Formula; Symmetry; Functional; Result
AcPtSn₂; Cmcm; r2SCAN; total DOS at the Fermi energy calculated with SOC 0.38 per eV per atom
Zr5SnP2; I4/mcm; r2SCAN; "Drude plasma energy ħΩ_p 2.38 eV; Fermi velocity vF (rms) 2.26 ×10⁵ m/s; electrical resistivity times electron MFP 21.4 ×10⁻¹⁶ Ω m²; plasma frequency along the direction where it is lowest 2.36 eV; largest principal value of ωp 2.42 eV; product of resistivity and electron mean free path along the most favourable axis 19.9 ×10⁻¹⁶ Ω m²"